compound  space group  theory  result
Ti-V-W compound Ti2V2W3  No. 166  r2SCAN meta-GGA  density of electronic states at εF 0.87 per eV per atom
AgBi6O20P4  No. 2  r2SCAN meta-GGA  B/G 1.89; longitudinal sound velocity vL 4.04 km/s; transverse wave speed cT 2.25 km/s; average speed of sound 2.50 km/s; θ_Debye 313 K; minimum lattice contribution to the thermal conductivity 0.84 W/m·K
potassium lithium lead oxide (KLiPbO2)  No. 12  r²SCAN+rVV10  effective mass of electrons in the layer plane 0.76 mₑ; electron effective mass for density of states calculations 1.1 mₑ; effective conduction band density of states (300 K) 2.9e+19 per cm³; ΔE to next CB 0.86 eV; effective mass of holes 2.5 mₑ; mh* (∥ layers) 4.1 mₑ
cesium thallium niobium sulfide (CsTl2NbS4)  No. 121  r²SCAN+rVV10  E_f -1.0 eV/atom